First-principles data

YSc₄ (110) (I4/mmm), 7.0 Å thick film by rev-vdW-DF2 => N(E) within ~0.2 eV of EF 2.666 states/eV per atom
Pt₃GeBi₅ (P31m) by AM05 (remark: doubtful) => N(E) within ~0.2 eV of EF 0.479 states/eV per atom
Sc₃Au₂Cu (110) (P4/mmm), 7.0 Å thick film by PBEsol => N(E) within ~0.2 eV of EF 0.936 states/eV per atom
Y₆AlTe₂ (10-10) (P-62m), 14.2 Å thick film by LDA => N(E) within ~0.2 eV of EF 1.279 states/eV per atom
Pt₂Cu, (001)-oriented slab, around 11 angstroms thick, outermost platinum swapped out for aluminum by HSE06 => N(E) within ~0.2 eV of EF 0.429 states/eV per atom
Al₄N₃P (P3m1) by r2SCAN => N(E) within ~0.2 eV of EF 0.034 states/eV per atom
BaCoSi₂, (100)-oriented slab, film thickness ~10 Å, plane indexed on the ordered lattice, Sr replacing the outermost Ba atoms by r2SCAN => N(E) within ~0.2 eV of EF 0.679 states/eV per atom
CuSn2 (Fm-3m), (110) surface, 11.3 Å film by PBEsol (remark: doubtful) => N(E) within ~0.2 eV of EF 0.509 states/eV per atom
NbTe2 (P63/mmc), sheet, 3 layers by LDA (VWN) => N(E) within ~0.2 eV of EF 0.704 states/eV per atom
Nb₅W₃ (110) (P4/mmm), 9.1 Å thick film by r2SCAN => N(E) within ~0.2 eV of EF 0.936 states/eV per atom
ScAl2 (P6/mmm) by mBEEF => N(E) within ~0.2 eV of EF 0.372 states/eV per atom, avg. Fermi velocity vF 5.635 10⁵ m/s
Au₂Al, (001)-oriented slab, around 11 angstroms thick, outermost gold swapped out for copper by PBEsol => N(E) within ~0.2 eV of EF 0.272 states/eV per atom
Sc₂NO (001) (C2/c), 6.7 Å thick film by HISS => N(E) within ~0.2 eV of EF 0.275 states/eV per atom
VMoNbS6 (Cm) by rVV10 => N(E) within ~0.2 eV of EF 0.459 states/eV per atom, Hill-averaged shear modulus GH 30.96 GPa, modulus of elasticity (Hill average) 78.00 GPa, Poisson's ratio (Voigt–Reuss–Hill average) 0.260
WRhPtNi (100) (I-4m2), 7.6 Å thick film by PBEsol => N(E) within ~0.2 eV of EF 1.101 states/eV per atom
AuAg (001) (Pmma), 15.0 Å thick film by HSE06 (remark: doubtful) => N(E) within ~0.2 eV of EF 0.239 states/eV per atom